Simulation summary

potassium tantalum fluoride (KTaF6) [Fm-3m, #225], temperature: 300
functional: self-consistent phonons (a learned potential corrected by PBEsol, on DFT's structure as the potential relaxed it when warm)
lowest dynamically stable temperature from SCPH with a PBEsol-corrected potential: 0.0 K